Simulation summary

Calculations on BaN2Sn (space group I-42d, No. 122) with r2SCAN yield a density of 6.36 g/cm³, an energy above competing phases of 79 meV/atom and a cohesive energy of 4.16 eV/atom. Calculations on the (10-10) surface of AgCuO2 (space group P63/mmc) with r2SCAN yield a surface energy of 0.8 J/m².